DFT results

Calculations on a-Se-Ge-Te-P (20 at.% Ge, 18 at.% Te and 10 at.% P, balance Se) with r2SCAN+rVV10 (remark: a learned potential made the glass; its conductivities tend to be high) yield a minimum thermal conductivity κ<sub>min</sub> at room temperature from the Cahill model of 0.26 W/(m K), a high-temperature minimum thermal conductivity (Cahill model) of 0.26 W/(m K), a longitudinal speed of sound of 2.23 km s⁻¹ and a transverse acoustic velocity of 1.23 km s⁻¹.
With r2SCAN+rVV10, we obtain for amorphous Ge34Te37Se29 (remark: a learned potential made the glass) a harmonic c<sub>V</sub> at 100 K of 0.194 J/g·K, a harmonic c<sub>V</sub> at 150 K of 0.225 J/g·K, a harmonic c<sub>V</sub> at 200 K of 0.240 J/g·K, a harmonic c<sub>V</sub> at 250 K of 0.248 J/g·K, a harmonic c<sub>V</sub> at room temperature of 0.252 J/g·K and a harmonic c<sub>V</sub> at 400 K of 0.257 J/g·K.
Calculations on amorphous silicon lanthanum zirconium oxide (Si<sub>0.54</sub>La<sub>0.4</sub>Zr<sub>0.06</sub>O<sub>1.8</sub>) with r2SCAN+rVV10 (remark: a learned potential made the glass) yield a harmonic c<sub>V</sub> at 500 K of 0.562 J/g·K and a harmonic c<sub>V</sub> at 600 K of 0.588 J/g·K.
Calculations on amorphous silicon magnesium aluminum oxide (Si<sub>0.53</sub>Mg<sub>0.3</sub>Al<sub>0.17</sub>O<sub>1.615</sub>) with r2SCAN+rVV10 (remark: a learned potential made the glass; this method failed its lab check; its conductivities tend to be low) yield a κ<sub>AF</sub> at room temperature of 1.04 W/(m K) and a thermal diffusivity at room temperature of 0.497 mm²/s.